Computed values

Q: What does r2SCAN+rVV10 give for a neutral S atom on Si's site in clean Si(001)-2×1 with −1.5% in-plane biaxial strain (2.29 nm² slab cell)?
A: The average S-host bond distance d_avg (surface atomic layer) is 2.33 Å, the ⟨d(S–host)⟩ for S in atomic layer 2 is 2.38 Å, the mean nearest-neighbour S–host distance in the third atomic layer, between dimer rows is 2.47 Å and the mean bond length of S to its host neighbors in the ninth layer is 2.43 Å.